Task: estimate the HSE06 result for monoclinic LaZnHfAs3 [#11].
Answer: density of states within about 0.4 eV of the Fermi energy 0.089 states/eV per atom

Q: What does HSE06 give for tetragonal Ta8AlGaGe2 [#89] ((001) in-plane biaxial strain of +2.4%)?
A: The density of states within about 0.4 eV of the Fermi energy is 0.445 states/eV per atom, the strain energy is 24.04 meV per atom and the mean in-plane stress σ_∥ (positive = tensile) is 9.208 GPa.

Q: What does PBEsol give for TiAgGa [Amm2] (on the lattice of ScAgGa)?
A: The density of states within about 0.4 eV of the Fermi energy is 0.885 states/eV per atom, the ħω_p (directional average) is 3.433 eV and the directionally averaged resistivity–mean free path product is 13.46 10⁻¹⁶ Ω m².

Q: What does mBEEF give for orthorhombic TiIrSi [#62]?
A: The density of states within about 0.4 eV of the Fermi energy is 0.608 states/eV per atom.

Task: estimate the r2SCAN result for PbGe5P6 [Cm].
Answer: density of states within about 0.4 eV of the Fermi energy 0.079 states/eV per atom

Q: What does HSE06 give for Mg2LaCuP3 [P63/mmc]?
A: The density of states within about 0.4 eV of the Fermi energy is 0.258 states/eV per atom.

Q: What does r2SCAN+D4 give for cubic MgGa5O8 [#216]?
A: The density of states within about 0.4 eV of the Fermi energy is 0.082 states/eV per atom.

Task: estimate the LDA result for monoclinic Zr2Au [#12].
Answer: density of states within about 0.4 eV of the Fermi energy 0.705 states/eV per atom